At the r²SCAN level, BGaNb2 (space group P63/mmc) shows an average volume of niobium atoms by Bader partitioning of 14.3 Å3, an average volume of gallium atoms by Bader partitioning of 20.0 Å3 and an average volume of boron atoms by Bader partitioning of 12.0 Å3.

According to r2SCAN+rVV10 shifted to the HSE06 gap, Se4Sn2Sr (space group Pnma) has a n_∞ of 2.66, a high-frequency dielectric constant of 7.07, a refractive index at a wavelength of 589 nm of 3.08, a long-wavelength Δn of 0.130, a birefringence (λ = 589 nm) of 0.408 and an E_onset (direct absorption, α = 1/μm) of 1.74 eV.

According to r2SCAN+U, Ba3CoO4 (space group C2/c) has a μ_0M_s of 0.23 T.

According to HSE06, Pd5AlSb (space group P4/mmm) has a calculated energy band gap of 0.00 eV.